First-principles data

We ran r2SCAN on ordered MgIn0.8Al0.2(110) surface (P4/mmm) (9.0-Å-thick slab) and found that its work function is 3.94 eV.

When La3Cu4P4O2(101) surface (I4/mmm) (3.9-Å-thick slab) is calculated with r2SCAN+rVV10 (remark: doubtful), the work function is 4.39 eV.

When Si substituting for P in a sheet of CrPO5 (1 in 4) is calculated with mBEEF, the work function is 7.88 eV.

When the (100) surface of BaPd2P4 (I4/mmm) (13.6 Å film) is calculated with r2SCAN+rVV10, the work function is 4.27 eV.

When TaPt8(110) surface (I4/mmm) (17.7-Å-thick slab) is calculated with r2SCAN, the work function is 5.37 eV.

When TaAu5(10-10) surface (P-62m) (17.1-Å-thick slab) is calculated with HSE06, the work function is 5.21 eV.

We ran r2SCAN on La3ZnIn2(10-10) surface (P-3m1) (14.1-Å-thick slab) and found that its work function is 3.08 eV.

We ran HSE12 on Rh3Cu(11-20) surface (P-6m2) (5.3-Å-thick slab) and found that its work function is 4.35 eV.